Simulation summary

With r2SCAN+rVV10, we obtain for the reaction Hf-O + CH3OH → Hf-OCH3 + H-O of one molecule with one Hf-O bond in HfSiO₄ glass (single site chosen for low TS energy, bond length: 2 Å, attacked Hf coordination: 6 O, leaving O coordination: 1 Si + 1 Hf, bond angle at that O: 164°) (remark: a learned potential made the glass; other bonds change too) a ZPE correction to the energy of the unreacted molecule next to the bond (relative to the free gas and bare glass) of 0.14 eV, a ZPE(TS) − ZPE(free gas) − ZPE(empty glass) of 0.01 eV and a zero-point vibrational energy correction to the reaction energy (isolated molecule and bare glass as reactants) of 0.09 eV.

With LAK with a full core hole on r2SCAN geometries, we obtain for an O atom (neighbours Ga at 1.80 Å (which has 4 O), Ga at 1.88 Å (4 O), In at 2.14 Å (5 O)) in In-Ga-Zn oxide (amorphous, 2:2:1 metal atomic ratio) (melt-quench model no. 6, without defects, 1 eV smearing, energy calibration from the experimental ZnO peak position) (remark: such values missed their lab check; a learned potential made the glass) an O K-edge onset energy (σ = 0.25 Mb) of 532.41 eV, an O K-edge absorption centroid position in the 528–548 eV window of 538.75 eV, an energy position of peak 1 of 3 in the O K-edge X-ray absorption near-edge structure of 535.9 eV, a position of the 2nd of 3 oxygen K-edge absorption peaks of 538.1 eV and an energy of the 3rd of 3 peaks in the O K-edge XAS spectrum of 543.2 eV.

With rev-vdW-DF2, we obtain for a cluster of 6 Sn atoms on adsorbate-free Ge(100) in the p(2×2) buckled-dimer reconstruction (lowest-lying isomer found, unreacted with the support) (remark: the same calculation in r2SCAN+rVV10 missed its lab check; a larger cell may hold a lower, longer shape; rests on an intact structure that is metastable against reacting with the surface; the flat form isn't level) a −E_form per atom of the adsorbed cluster, relative to isolated adatoms (positive = stable) of 0.29 eV, a ΔE for detaching one adatom to infinite separation on the surface of 0.18 eV, a binding energy relative to separate adsorbed clusters of 4 and 2 atoms (positive if bound) of -0.13 eV and a binding energy relative to separate adsorbed clusters of 3 and 3 atoms (positive if bound) of -0.16 eV.

With r2SCAN+rVV10, we obtain for wurtzite-type ZnO with cadmium substituted on 25% of the cation sites ((0001) film, 0% biaxial strain, one Zn₃₆Cd₁₂O₄₈ SQS) a calculated density of 6.112 g/cm^3, an effective polar phonon frequency perpendicular to the c axis of 387 1/cm and a c-axis effective polar phonon wavenumber of 359 1/cm.

With DD-r2SCAN, we obtain for substitutional zinc on the zirconium site in monoclinic ZrO₂ (No. 14) (spin magnetic moments of 0 and 1 μB in charge states 0 and -1, respectively) (remark: one charge is never the lowest (negative U); one vibration describes it poorly; such values missed their lab check) an effective phonon energy at charge 0, 0/-1 configuration coordinate of 84 meV, a Huang–Rhys factor on the q = -1 potential energy surface, starting from the q = 0 structure of 140 and an effective phonon energy at charge -1, 0/-1 configuration coordinate of 29 meV.

Calculations on an In atom (bonded to 6 O; 3.44 Å from the defect) at interstitial H (charge +1; as a hydroxyl; nearest metals Ga at 2.4 Å, Ga at 2.5 Å, Ga at 2.9 Å, Ga at 2.9 Å and In at 3.4 Å) in amorphous In-Ga-Zn oxide (In:Ga:Zn = 2:3:1) with HSE06 on r2SCAN geometries (remark: such values missed their lab check, which had only other elements; a learned potential made the glass) yield a ¹¹⁵In nuclear quadrupole coupling constant (C_Q) of 245 MHz.

With r2SCAN+rVV10 on rescaled rev-vdW-DF2 geometries, we obtain for a single cobalt solute atom on a substitutional site 2.1 Å below the (111) surface of copper (remark: the same calculation in rev-vdW-DF2 missed its lab check on pure metals; its moment differs between functionals, so its structure may too; a lower magnetic state may have been missed) a formation energy of substitutional Co with respect to elemental solid Cu and ferromagnetic bulk Co of 0.54 eV.

With PBEsol, we obtain for the band of the bend of NH bonded to three Al (the higher in wavenumber of 2 such; one mode per cell) at the reacting site after the step O-H* + HfCl4 → O-HfCl3* + HCl on saturated AlN(101̄0) with one Al–OH bond per topmost Al and one N–H bond per topmost N (computational cell 0.9 nm² in area) (remark: not checked against measurements; the product may have lower forms; rough, from few k-points) a sum of the two in-plane components of the infrared intensity per cell of 110 km/mol.

Calculations on a Ti atom (in C9H24N3Ti; bonded to 3 N, and to 2 Si and Ti of the surface) of reacted Ti(NEtMe)4 (split into C9H24N3Ti (on Si and Ti) and C3H8N (on Ti)) on clean (001) face of TiSi₂ in the C54 structure (adsorbed at a surface density of 0.64 × 10¹⁴ per cm²) with PBEsol ΔSCF on r2SCAN+rVV10 geometries (remark: its lab check passed, but had no case like this; the thin slab distorts; the surface is metastable, as it has a lower form; its calibration, in a metal, may not carry over; other products may be lower; less sure for a transition metal in a compound) yield an EB(Ti 2p3/2) (EF = 0, calibrated to one experimental line) of 454.68 eV.

Calculations on an O atom (neighbours Ga at 1.87 Å (which has 4 O), Ga at 1.88 Å (4 O), Ga at 1.91 Å (4 O); 2.2 Å from the defect) at an O vacancy holding one H (charge +1; as H on metal; the missing O was bonded to 3 Ga; nearest metals Ga at 2.0 Å, Ga at 2.0 Å, Ga at 2.2 Å, Ga at 3.1 Å and Ga at 3.3 Å) in amorphous Ga2O3 with r2SCAN (remark: such values missed their lab check; a learned potential made the glass) yield a ¹⁷O NMR quadrupolar coupling parameter C_Q of 7.09 MHz and a quadrupolar asymmetry parameter ηQ of 0.24.

Calculations on antimony diffusing by the vacancy mechanism in Ru₂Al₃ (No. 139) (starting from an Sb_Ru–V_Ru pair, whose minimum-energy arrangement puts Sb on the Al sublattice) with RPBE on r2SCAN geometries (remark: the same calculation in r2SCAN missed its lab check; an upper bound) yield an activation energy of diffusion at a fixed vacancy concentration of 2.74 eV.

Calculations on an interstitial hydrogen atom neighboring substitutional aluminum on the hafnium site in HfO₂ (No. 29) (charge -1, spin 1/2, about C1 symmetry, nucleus: Hf with 7 O at 2.05 to 2.44 Å, with the most spin) with r2SCAN on HSE06 geometries (remark: this charge is never the stable one; the electron may be partly the host's own) yield a local spin population from Voronoi analysis of 0.274 electrons.

With RPBE on rescaled rev-vdW-DF2 geometries, we obtain for Rh_Pd in the outermost atomic layer of Pd(111) (remark: the same calculation in rev-vdW-DF2 missed its lab check on pure metals) a substitution energy of Rh for Pd relative to bulk Rh and bulk Pd of 0.59 eV and a ΔE_seg (this site minus the equivalent site at 4.5 Å depth) of 0.31 eV.

With r2SCAN, we obtain for Sb-site O in the core of the 30° Sb-core Shockley partial in GaSb (No. 216) (Burgers vector 1/6⟨112⟩, line along ⟨110⟩, glide plane (111), core structure: glide set, with its core atoms paired along the line, one defect per 17.3 Å of line) a distance between oxygen and its closest atom in the bulk, charge -1 of 1.96 angstrom and a q_Löwdin(O), bulk, defect charge -1 of -0.68 e.

With r2SCAN+rVV10, we obtain for the short-circuited VN(111)/wz-ZnO(0001)/VN(111) heterostructure with each electrode terminated by its N plane (single-domain slab with 8 cation planes, VN in the NaCl structure strained to fit it, atomically abrupt interfaces) (remark: not checked against measurements; an electrode reconstructed; a band edge is near the Fermi level in r2SCAN+rVV10, so carriers may spill into the film) a Pz(film center)/Pz(bulk) of 97 %.

With binary-encounter-Bethe (BEB) theory on Hartree-Fock orbitals with an ωB97M-V threshold, we obtain for gaseous Al(vinyl)Cl2 (name: dichloro(vinyl)aluminium) (remark: this method missed its lab check) a total electron-impact ionization cross section at the peak of 13.2 Å².

Calculations on the added Ni atom (originally bonded to 3 Ni) carrying 1 CO on Ni(111) with a single adatom (periodic surface cell, 1.30 nm² in area) with r2SCAN+rVV10 yield a Bader net atomic charge (NAC) of Ni of 0.36 e, a summed ligand Bader charge of -0.63 e, a Δz of the Ni atom (positive outward) of 0.05 angstrom, a length of the shortest bond between Ni and a surface atom of 2.26 angstrom and a remaining back-bond count of the Ni atom to the surface of 3.

Calculations on the RP-type layered perovskite Ba₄Hf₃O₁₀ ((001) film, -2% biaxial, Cmce, axes from the ideal Ruddlesden-Popper cell, labelled a ≤ b) with PBEsol on r2SCAN+rVV10 geometries (remark: this method missed its lab check) yield a clamped-ion permittivity ε∞,a of 4.61, an electronic dielectric constant ε∞ along b of 4.61 and an ε∞ along c of 4.61.

With r2SCAN on r2SCAN+rVV10 geometries, we obtain for a surface Pt atom (bonded to 9 Pt, and to O of the adsorbate; level with the adsorbate-free surface's top heavy atom; one of 2 alike) beside the adsorbed product of the step H2O → OH* + H* (H2O dissociates at a bond to H) on adsorbate-free Pt(111) (adsorbed at a surface density of 0.94 × 10¹⁴ per cm²) (remark: the program warned about the relaxation's electronic state; the product may have lower forms) a Bader atomic charge q(Pt) in the electronic ground state of 0.15 e and a q_Bader(Pt) with the core hole (hole charge included) of 0.17 e.

With PBEsol, we obtain for random substitution of tantalum by rhodium in Ta (No. 229) (12.0 defects per 100 lattice sites) a shortest Rh–Rh distance of 2.82 angstrom, a minimum Rh–Ta nearest-neighbor distance of 2.67 angstrom and a shortest Ta–Ta distance of 2.70 angstrom.

Calculations on SiH₃N(CH₃)₂(ads) → N(CH₃)₂(ads) + SiH₃(ads) on CoSi₂(111) (Si termination, Cl precoverage 9.0 nm⁻²) (slab area 1.12 × 10⁻¹⁴ cm² per cell) with optB88-vdW//rev-vdW-DF2 (remark: the same calculation in rev-vdW-DF2 missed its lab check on clean surfaces' barriers; the surface itself rearranges; the layer rearranges into a higher form than its reference, and a lower one may exist; may include a further rebuilding of the surface; a lower path may have been missed; no saddle, and the path may rise further) yield a barrier along the proposed path, relative to the adsorbed reactant of 2.50 eV and a maximum energy along the proposed reaction path, relative to the gas-phase reactant of 1.96 eV.

With HSE06, we obtain for an O vacancy with one H 3.5 Å away (charge 0; as H on metal; the missing O was bonded to 1 In, 1 Ga and 2 Zn; the metals nearest to the vacant site are Zn at 1.6 Å, Ga at 2.1 Å, Zn at 2.2 Å, Zn at 2.2 Å and Zn at 3.6 Å) in InGaZnO₄ in the amorphous phase (remark: not checked against measurements; a learned potential made the glass; a separate and much higher structure than the next lower charge's) an energy measured from the midpoint of the two neighbouring charge states' energies (never thermodynamically stable if positive) of 3.88 eV.

With RPBE//rev-vdW-DF2, we obtain for the loss of one H atom from adsorbed Mo(CH₂CHCHCH₂)₃ to the Mo(110) surface, leaving Mo(CH₂CHCHCH₂)₂(CH₂CHCCH₂)* and H*, at a CO precoverage of 9.1 per nm² (slab area 1.75 × 10⁻¹⁴ cm² per cell) (remark: any barrier to entering the layer is left out) an apparent activation energy relative to the gas-phase reactant of 3.57 eV.

With r2SCAN+rVV10, we obtain for the etch step (*Si)2(*SiH)SiH → the surface without it + SiH2(g) (SiH2 leaving, with its neighbour's H) on H-terminated Si(100)-(2×1) (one H per dimer atom) (simulation box with 1.18 nm² in-plane area) (remark: this method missed its lab check on desorption; for the first to leave a perfect terrace) a ΔE_rxn (to separated products) of 6.85 eV.

Calculations on the reaction Zr* + 4 F* + Hacnac(g) → Zr vacancy + ZrF3(acnac)(g) + HF(g) (acnac = 4-iminopent-2-en-2-olate) at a top Zr atom (originally bonded to 6 F; already out on the surface, 6.4 Å from its lattice site) on F-terminated m-ZrO₂(1̄11) (18.0 F nm⁻²) (rebuilt surface geometry, in-plane cell area 1.33 nm²) with HSE06-D3(BJ)//r2SCAN+rVV10 (remark: r2SCAN+rVV10 missed its lab check on which materials etch; the surface has many rebuilt forms, and lower ones may exist; the surface is metastable, as it has a lower form) yield an overall reaction energy, normalized per atom removed of 2.29 eV.

With PBE0-D3(BJ) on r2SCAN+rVV10 geometries, we obtain for one Ne atom in GeS₂ glass (at the limiting aperture of a single model cell, centered 2.39 Å from the closest atom of the undeformed glass, with a nearest contact of 2.75 Å from diffusant Ne to network S) (remark: not checked against measurements; a learned potential made the glass; the barrier is only a lower bound for its path; the top is approximate, as no saddle converged) a percolation barrier for permeation through the glass, measured from the free gas of 0.30 eV and an energy barrier for diffusion along the easiest path through the glass (highest point minus lowest-energy site) of 0.34 eV.

With PBEsol on r2SCAN geometries, we obtain for substitutional cobalt on the palladium site in Pd₂Si (No. 189) (most stable of the symmetry-inequivalent sites) (remark: not checked against measurements) a heat of solution of cobalt (references: bulk Co and bulk Pd) of 0.73 eV.

Calculations on substitutional cadmium on the silicon site in 4H-SiC (No. 186) (4H polytype, charge -1, spin 1/2, on the hexagonal site of Si, about C1 symmetry, nucleus: Cd with 4 C at 2.13 to 2.22 Å, part of the defect, 2.22 Å from the atom with the most spin) with HSE06 yield a local spin population from Voronoi analysis of 0.076 electrons, an integrated s spin density inside the atomic PAW sphere of -0.009 electrons, a l = 1 component of the spin population in the atom's PAW sphere of 0.061 electrons, a d-orbital spin population in the atom's PAW sphere of 0.036 electrons and a f-electron spin density integrated over the atomic PAW sphere of 0.003 electrons.

With r2SCAN with HSE06 band edges, we obtain for substitutional rhenium on the yttrium site in YAl₃N₄ (No. 8) (alloy with ordered site occupancies) (remark: spin-orbit coupling matters here, and is left out; less sure for a partly filled d or f shell; an unsure finite-size correction; the host's gap may be too narrow) an ε(3+/2+) − Ev of 1.09 eV and an Ec − ε(3+/2+) of 2.62 eV.

Calculations on diffusion of the Si vacancy along the (114)[1-10] symmetric tilt grain boundary in C11b WSi2 with RPBE (remark: not checked against measurements) yield a migration barrier in the easiest direction minus the bulk's, plus the segregation energy of -1.72 eV.

With r2SCAN+rVV10//rev-vdW-DF2, we obtain for CH₃CH₂CH₃* → CH₃CHCH₃* + H* on Al/Cu-terminated θ-CuAl₂(101) (remark: not checked against measurements) a reaction energy with each species adsorbed separately of -0.02 eV.

With rev-vdW-DF2, we obtain for the band of the rock of CH3 bonded to C (mixed with the rock of CH2 bonded to C and O; the highest in wavenumber of 3 such; 3 modes per cell) at the reacting site after the step O-H* + Hf(OEt)4 → O-Hf(OEt)3* + EtOH on α-cristobalite SiO2(101) with 4.9 single silanols per nm² (1.6 nm² cell) (remark: such values missed their lab check in r2SCAN+rVV10; the product may have lower forms) a harmonic vibrational frequency (intensity-weighted average) of 1142 1/cm.